Computed values

RPBE on r²SCAN+rVV10 geometries run on MFM capacitor at V = 0 (film: Pca21 Hf0.5Zr0.5O2 (001), both electrodes: TiN (111) with Ti termination), 8 cation planes across the film, ordered alloy, misfit taken up by straining the rock-salt TiN, abrupt single-domain approximation, P measured from cubic fluorite, 1/2 O inserted per terminal cation at the top interface, upward polarization (remark: not checked against measurements; electrons in the film probably pin an interface's barrier; the reference film became distorted at an interface) finished: shift in the top-electrode electron injection barrier, referenced to the stoichiometric interface = 0.10 eV
TASK on r²SCAN+rVV10 geometries run on short-circuited W(110)/Hf0.5Zr0.5O2(001)/W(110) capacitor with a polar Pca2_1 film, 8 cation planes thick, ordered alloy, bcc W strained to fit the film, abrupt single-domain model, polarization counted from cubic fluorite, with 1 O added for each outermost cation at its top interface, polarized toward the top interface (remark: not checked against measurements) finished: shift in the top-electrode electron injection barrier, referenced to the stoichiometric interface = -0.65 eV